DFT-r2SCAN gives the Mg(Hf)–C(O) center in hafnium dioxide (Pca21) (charge +4, at a 4-fold site of O, C1 symmetry, local vibrational mode: the 2nd highest of 4) a fraction of the mode's kinetic energy localized on the defect's C atom of 0.73, a KE(O)/KE(mode) for O at 1.30 Å from defect C (higher ratio of 2 such atoms) of 0.13 and a fraction of the mode's kinetic energy on an O atom 1.30 Å from the defect's C (smaller fraction of 2 such atoms) of 0.12.

DFT-r2SCAN predicts that the V(La)–Al(La) center in A-lanthanum(III) oxide (charge -3, C1 but nearly Cs symmetry, local vibrational mode: the highest of 4) has a fraction of the mode's kinetic energy localized on the defect's Al atom of 0.45, a fraction of the mode's kinetic energy on one O atom 1.78 Å from the defect Al atom of 0.27, a fraction of the mode's kinetic energy on one O atom 1.79 Å from the defect Al atom of 0.18, a fraction of the mode's kinetic energy on one O atom 1.81 Å from the defect Al atom of 0.03 and an angle of the mode eigenvector to the crystallographic c axis at the defect's aluminum atom of 46 deg.

DFT-r2SCAN predicts that B on Ga's site next to interstitial N in wurtzite GaN (P63mc) (charge +3, Cs symmetry, local vibrational mode: the 3rd highest of 13) has a fraction of the mode's kinetic energy localized on the defect's N atom of 0.63, a fractional contribution to the mode kinetic energy from the greater contributor of 2 nitrogen atoms 1.32 Å from the defect's nitrogen of 0.18, a fraction of the mode's kinetic energy on an N atom 1.32 Å from the defect N (smaller fraction of 2 such atoms) of 0.16 and an angle of the mode eigenvector to the crystallographic c axis at the defect's nitrogen atom of 90 deg.

DFT-r2SCAN predicts that an O(As) center in aluminum arsenide (charge -1, Cs symmetry, local vibrational mode: the 5th highest of 8, mostly of atoms other than the defect's O, in a phonon gap) has a fraction of the mode's kinetic energy on one Al atom 1.98 Å from the defect O atom of 0.63, a KE(Al)/KE(mode) for Al at 1.85 Å from defect O (higher ratio of 2 such atoms) of 0.08, a fraction of the mode's kinetic energy on an Al atom 1.85 Å from the defect's O (smaller fraction of 2 such atoms) of 0.08 and a mode KE fraction on one nearby As of 0.05.

DFT-r2SCAN gives the V(In)–P(In) center in indium(III) phosphide (charge -1, Cs symmetry, local vibrational mode: the 7th highest of 10 found about its light atoms, mostly of atoms other than the defect's P, in a phonon gap) (remark: further local modes may be missing) a modal kinetic energy fraction (one P at 2.19 Å from the defect P) of 0.33, a mode KE fraction on P at 2.29 Å from the defect P (maximum over 2 such atoms) of 0.16, a fractional contribution to the mode kinetic energy from the lesser contributor of 2 phosphorus atoms 2.29 Å from the defect's phosphorus of 0.14, a modal kinetic energy fraction (one P at 2.28 Å from the defect P) of 0.09 and a mode KE fraction on one nearby P of 0.04.

DFT-r2SCAN gives F on S's site next to O on S's site in 2H-MoS2 (P63/mmc) (2H polytype, at the measured lattice, charge +1, C3v symmetry, local vibrational mode: the 2nd highest of 3, 2-fold degenerate) a fraction of the mode's kinetic energy localized on the defect's O atom of 0.88, a squared amplitude of the normalized mass-weighted eigenvector on a Mo atom 2.04 Å from the defect O, largest of 3 such values of 0.04, a squared amplitude of the normalized mass-weighted eigenvector on a Mo atom 2.04 Å from the defect O, 2nd largest of 3 such values of 0.04 and a kinetic energy fraction of the mode localised on the 3rd largest contributor of the 3 Mo neighbours at 2.04 Å from the defect O of 0.04.

DFT-r2SCAN predicts that the Si(In)–Si(In) center in bixbyite indium sesquioxide (charge +2, C1 symmetry, local vibrational mode: the 7th highest of 8 found about its light atoms) (remark: further local modes may be missing) has a KE(O)/KE(mode) for O at 1.70 Å from defect Si (higher ratio of 2 such atoms) of 0.35, a fraction of the mode's kinetic energy on an O atom 1.70 Å from the defect's Si (smaller fraction of 2 such atoms) of 0.24, a modal KE fraction on the defect Si with the smaller d_min(Si–O) of 0.18 and a fraction of the mode's kinetic energy on one O atom 1.69 Å from the defect Si atom of 0.05.